Formula	Symmetry	Case	Functional	Result
TiPtSi₂	Pmmm	-3% strain applied along the [010] axis	BLYP	N(E) within ~0.2 eV of EF 0.544 states/eV per atom; ⟨vF⟩ 4.917 10⁵ m/s
Cs₂Lu₂Bi₂S	I4/mmm	+2.4% strain applied along the [100] axis	BLYP	N(E) within ~0.2 eV of EF 0.284 states/eV per atom
CsHfI3	P63/mmc	-	r2SCAN	N(E) within ~0.2 eV of EF 0.538 states/eV per atom
Ba2TaPbO6	P4/mmm	-	HSE06	N(E) within ~0.2 eV of EF 0.067 states/eV per atom; modulus of rigidity (Hill average) 68.80 GPa; aggregate Young's modulus Y (VRH) 172.7 GPa; second-order elastic constant C11 272.7 GPa; second-order elastic constant C12 71.17 GPa; second-order elastic constant C13 49.53 GPa